First-principles data

When TaW2MoB4 (Pmm2) is calculated with DFT (r2SCAN), the imaginary part of the interband dielectric function at 3 eV is 13 and the imaginary part of the interband dielectric function at 5 eV is 14. We ran DFT (r2SCAN) on ScPt2 (I4_1/amd) and found that its dNN(Sc–Pt) is 2.74 Å. We ran r2SCAN+rVV10 on C12H9NO3 (P-1) and found that its hole mass 4° off the a-axis is 0.88 m_e and its m*h (8° off [1−1−1]) is 6.6 m_e. When CsMgPS4 (P2_1/m) is calculated with r2SCAN+rVV10 shifted to the HSE06 gap, the principal index of refraction at λ = 589 nm with vibration direction 30° from c is 2.15, the refractive index along the b axis at 589 nm is 2.17 and the index of refraction at 11° to the a-axis for a wavelength of 589 nm is 2.22. When CoPtAsO6 (P-31c) is calculated with r2SCAN+U, the density of states at the Fermi level with spin-orbit coupling is 0.42 per eV per atom. We ran r2SCAN+U+rVV10 on CsSrMnCl6 (C2) and found that its electron density-of-states effective mass is 8.2 m_e, its effective conduction band density of states (300 K) is 5.9e+20 cm⁻³, its energy of the next same-spin conduction band above the lowest conduction band is 4.32 eV, its opposite-spin CB edge relative to the overall CB minimum is 2.55 eV, its mh is 23 m_e and its DOS effective mass m*_DOS (holes) is 12 m_e. When Zn2(OH)3Cl (Pnma) is calculated with hybrid DFT (HSE06), the calculated Eg is 4.8 eV. We ran DFT (r2SCAN) on Pd4Cu3Zn (I4/mmm) and found that its E_f is -0.3 eV per atom. We ran DFT (r2SCAN) on CaYS2 (R-3m) and found that its volume is 22 A^3/atom. We ran r2SCAN+rVV10 on CsTlTcCl6 (P-31c) and found that its Tc spin moment magnitude (with SOC) is 2.04 μ_B. We ran DFT (r2SCAN) on Na4Cu(P3O9)2·4H2O (P-1) and found that its bulk-to-shear modulus ratio is 1.89, its longitudinal acoustic velocity is 4.87 km s⁻¹, its transverse acoustic velocity is 2.71 km s⁻¹, its Debye velocity is 3.02 km s⁻¹, its Debye temp. is 406 K and its minimum lattice contribution to the thermal conductivity is 1.2 W/m-K. We ran r2SCAN+rVV10 on FrNbSe3 (P63mc) and found that its dNN(Nb–Se) is 2.44 Å and its dNN(Fr–Se) is 3.82 Å. When HfZrBi4 (I422) is calculated with r2SCAN+rVV10, the Vzz(Hf) is -11.5 ×10²¹ V/m², the hafnium electric field gradient (EFG) asymmetry parameter is 0.00, the modulus of the hafnium nuclear quadrupole coupling e²Qq/h is 934 MHz, the max. NQR freq. (Hf) is 200 MHz, the Vzz(Zr) is -4.77 ×10²¹ V/m² and the zirconium electric field gradient (EFG) asymmetry parameter is 0.00. We ran DFT (r2SCAN) on CaPd3S4 (Pm-3n) and found that its imaginary part of the interband dielectric function at 0.5 eV is 8.3, its imaginary part of the interband dielectric function at 0.75 eV is 6.7, its imaginary part of the interband dielectric function at 1 eV is 7.4, its imaginary part of the interband dielectric function at 1.25 eV is 16, its imaginary part of the interband dielectric function at 1.5 eV is 13 and its imaginary part of the interband dielectric function at 2 eV is 17. When CsKTl2Cl4 (P2/m) is calculated with hybrid DFT (HSE06), the calculated direct band gap is 4.27 eV, the calculated SOC-corrected band gap is 3.93 eV and the calculated min. direct gap (incl. SOC) is 4.07 eV. When BaNiSi (Pnma) is calculated with DFT (r2SCAN), the (ρλ)_max (worst transport axis) is 57.7 ×10⁻¹⁶ Ω m².